- NaPb2IO6 (P21/c), (100) surface, ending in half a plane of Na over O, from the bulk band edges: r²SCAN electron affinity (EA) 1.7 eV
- SrCaTi2O6 (Pmc21), (210) surface, ending in O over O, O and SrCaTi2, from the bulk band edges: r²SCAN electron affinity (EA) 4.1 eV
- Ag3(NO3)2(N3) (Cmc21, #36), (110) surface, outermost layer O, subsurface O, N (out of AgNO), AgO (out of AgNO) and AgNO2, from the bulk band edges: r²SCAN electron affinity (EA) 4.1 eV
- copper(I) tetracyanoborate (211) (P-43m, #215), outermost layer N, subsurface C (out of 3 C) and N, from the bulk band edges: r²SCAN electron affinity (EA) 4.1 eV
- Ca2MgO3 (P-3m1), (10-11) surface, ending in half a plane of O over Ca, O and Mg, from the bulk band edges: HSE06 electron affinity (EA) -0.2 eV
- K3AuSn4 (Pmmn), (110) surface, ending in half a plane of K over K and Sn, from the bulk band edges: r²SCAN electron affinity (EA) 2.1 eV
- RbH2I3O9 (001) (P1, #1), outermost layer HO (out of HO2), subsurface O, from the bulk band edges: r²SCAN electron affinity (EA) 3.5 eV
- palladium sulfate (11-1) (C2/c, #15), outermost layer O, subsurface SO, from the bulk band edges: r²SCAN electron affinity (EA) 5.9 eV
- LiMg4Os2H13 (0001) (P63/mmc, #194), outermost layer MgH3, subsurface Os, from the bulk band edges: r²SCAN electron affinity (EA) 1.6 eV
- Ba3InSe4Cl (110) (I4/mcm, #140), outermost layer half a layer of Ba2Cl2, subsurface 2 Se, from the bulk band edges: HSE06 electron affinity (EA) 2.4 eV
- Rb2WCl6 (001) (C2/m, #12), outermost layer RbCl3, subsurface W, from the bulk band edges: r2SCAN+U+rVV10 electron affinity (EA) 4.4 eV
- Ag2SiS3 (100) (P21/c, #14), outermost layer Ag, subsurface S, from the bulk band edges: r²SCAN electron affinity (EA) 3.9 eV
- orthorhombic lanthanum cuprate (110), outermost layer Cu, subsurface La, from the bulk band edges: r²SCAN electron affinity (EA) 2.9 eV
- CaAgF3 (100) (Pnma, #62), outermost layer 2 F, subsurface AgF, from the bulk band edges: r²SCAN electron affinity (EA) 3.5 eV
- Rb2MnTe2 (Ibam), (130) surface, ending in Rb over half a plane of Te and RbTe, from the bulk band edges: HSE06 electron affinity (EA) 0.6 eV
- hexagonal perovskite Ba3MgSb2O9 (10-12), outermost layer 2 O, subsurface half a layer of Ba4O2, O, Sb and BaO, from the bulk band edges: r²SCAN electron affinity (EA) 2.0 eV
- SnB4S7 (100) (Pmn21, #31), outermost layer half a layer of SnS, subsurface BS2, from the bulk band edges: r²SCAN electron affinity (EA) 3.0 eV
- ordered ZnSn0.5Si0.5As2 (110) (I-42m, #121), outermost layer half a layer of Zn, subsurface As, from the bulk band edges: HSE06 electron affinity (EA) 4.2 eV
- Sr6Si2O (10-1) (P21/c, #14), outermost layer Sr, subsurface Sr and Sr, from the bulk band edges: r²SCAN electron affinity (EA) 1.7 eV
- AlVO4 (P-1), (01-1) surface, ending in O over 2 O, from the bulk band edges: HSE06 electron affinity (EA) 3.8 eV
- K2MnP2S6 (011) (P21/c, #14), outermost layer KS2, subsurface K, from the bulk band edges: r2SCAN+rVV10 electron affinity (EA) 2.7 eV
- KBiO2 (001) (C2/c, #15), outermost layer O, subsurface KBi, from the bulk band edges: HSE06 electron affinity (EA) 2.1 eV
- BiCrO4F (110) (C2/m, #12), outermost layer F, subsurface O, from the bulk band edges: HSE06 electron affinity (EA) 5.4 eV
- BiMg2O2(PO4) (Cmcm, #63), (010) surface, outermost layer 2 O, subsurface P, from the bulk band edges: r²SCAN electron affinity (EA) 4.2 eV